First-principles data

formula & case & functional & remark & result \\
\hline
H/Ge(100)-(2×1) at one H per dimer atom & SiHCl3 adsorbed, A = 1.28 nm² per cell & r²SCAN+rVV10 & - & change in the cell's dipole moment on adsorption (positive if its positive end points outward) 0.07 e Å; vibrational zero-point term in the adsorption energy 0.01 eV; harmonic adsorption entropy at 250 °C and 1 bar -153 J/(mol K) \\
bare Cu(111) & bis(N,N'-diisopropylacetamidinato)manganese adsorbed, 1.48 nm² cell & r²SCAN+rVV10 & crowded by its periodic images; the adsorbed molecule has a nearly broken bond & change in the cell's dipole moment on adsorption (positive if its positive end points outward) 1.20 e Å; Φ(with adsorbate) − Φ(without adsorbate) -1.46 eV; vibrational zero-point term in the adsorption energy 0.03 eV; harmonic adsorption entropy at 250 °C and 1 bar -280 J/(mol K) \\
bare NiAl(110) surface & MoOCl4 adsorbed, A = 0.92 nm² per cell & r²SCAN+rVV10 & - & change in the cell's dipole moment on adsorption (positive if its positive end points outward) -0.44 e Å; Φ(with adsorbate) − Φ(without adsorbate) 0.86 eV; vibrational zero-point term in the adsorption energy -0.01 eV; harmonic adsorption entropy at 250 °C and 1 bar -176 J/(mol K) \\
amorphous TiO2 with 4.1 OH per nm², carrying the product of O-H* + Ru(acac)3 → O-Ru(acac)2* + Hacac & H2 adsorbed, 1.46 nm² cell & r²SCAN+rVV10 & one patch of a glass that a learned potential made; the precursor's own reaction is doubtful & change in the cell's dipole moment on adsorption (positive if its positive end points outward) 0.02 e Å; vibrational zero-point term in the adsorption energy 0.09 eV; harmonic adsorption entropy at 250 °C and 1 bar -95 J/(mol K) \\
methylated amorphous SiO2 (a model of SiOCH), with 2.8 Si-CH3 and 1.4 OH per nm², carrying the product of O-H* + MoCp2H2 → O-MoH2(C5H5)* + CpH & H2 adsorbed, A = 1.45 nm² per cell & r²SCAN+rVV10 & one patch of a glass that a learned potential made; the slab may have a lower form & change in the cell's dipole moment on adsorption (positive if its positive end points outward) 0.05 e Å; vibrational zero-point term in the adsorption energy 0.17 eV; harmonic adsorption entropy at 250 °C and 1 bar -126 J/(mol K) \\
bare Ru(0001) & H2O adsorbed on a full inhibitor layer of methanethiol (bound by MeSH → CH3S* + ½ H2; 6.3 per nm²), 1.57 nm² cell & r²SCAN+rVV10 & - & change in the cell's dipole moment on adsorption (positive if its positive end points outward) -0.09 e Å; Φ(with adsorbate) − Φ(without adsorbate) 0.10 eV; vibrational zero-point term in the adsorption energy 0.07 eV; harmonic adsorption entropy at 250 °C and 1 bar -130 J/(mol K) \\
TiN(111) slab with NH groups filling all the positions that would continue the N sublattice & tetrakis(tert-butoxo)hafnium adsorbed, A = 1.47 nm² per cell & r²SCAN+rVV10 & - & change in the cell's dipole moment on adsorption (positive if its positive end points outward) 0.23 e Å; Φ(with adsorbate) − Φ(without adsorbate) -0.28 eV; vibrational zero-point term in the adsorption energy 0.04 eV; harmonic adsorption entropy at 250 °C and 1 bar -232 J/(mol K) \\
chlorinated (-111) face of monoclinic-phase HfO2 with 2.3 singly coordinated and 6.9 bridging Cl ligands per nm² & tetrakis(tert-butoxo)hafnium adsorbed, A = 1.31 nm² per cell & r²SCAN+rVV10 & includes the strain of a crowded layer & change in the cell's dipole moment on adsorption (positive if its positive end points outward) 0.06 e Å; vibrational zero-point term in the adsorption energy 0.03 eV; harmonic adsorption entropy at 250 °C and 1 bar -218 J/(mol K) \\
GaN(0001) fully covered by OH and H2O in a 3:1 ratio, one per top Ga site & HfCl4 adsorbed, A = 1.05 nm² per cell & r²SCAN+rVV10 & includes a surface proton's move; the polar slab has an unscreened field; the slab has a lower form & change in the cell's dipole moment on adsorption (positive if its positive end points outward) -1.12 e Å; vibrational zero-point term in the adsorption energy 0.07 eV; harmonic adsorption entropy at 250 °C and 1 bar -210 J/(mol K) \\
amorphous Ta2O5 with 4.7 OH per nm² & H2 adsorbed on a full inhibitor layer of ethanol (bound by EtOH + OH* → C2H5O* + H2O; 4.7 per nm²), 1.27 nm² cell & r²SCAN+rVV10 & one patch of a glass that a learned potential made; the slab has a lower form & change in the cell's dipole moment on adsorption (positive if its positive end points outward) -0.02 e Å; vibrational zero-point term in the adsorption energy 0.05 eV; harmonic adsorption entropy at 250 °C and 1 bar -72 J/(mol K) \\
bare W(110) slab & H2 adsorbed on a full inhibitor layer of CF3COOH (bound by CF3COOH → C2OF3* + O* + ½ H2; 3.4 per nm²), A = 1.48 nm² per cell & r²SCAN+rVV10 & - & change in the cell's dipole moment on adsorption (positive if its positive end points outward) 0.07 e Å; Φ(with adsorbate) − Φ(without adsorbate) -0.09 eV; vibrational zero-point term in the adsorption energy 0.13 eV; harmonic adsorption entropy at 250 °C and 1 bar -122 J/(mol K) \\
disordered RuO2/Ru(0001) with 3.8 OH nm⁻², a stand-in for ruthenium's native oxide & bis(cyclopentadienyl)cobalt adsorbed, A = 1.57 nm² per cell & r²SCAN+rVV10 & crowded by its periodic images; one patch of a glass that a learned potential made; the adsorbed molecule is an ion & change in the cell's dipole moment on adsorption (positive if its positive end points outward) 1.73 e Å; Φ(with adsorbate) − Φ(without adsorbate) -1.98 eV; vibrational zero-point term in the adsorption energy 0.17 eV; harmonic adsorption entropy at 250 °C and 1 bar -207 J/(mol K) \\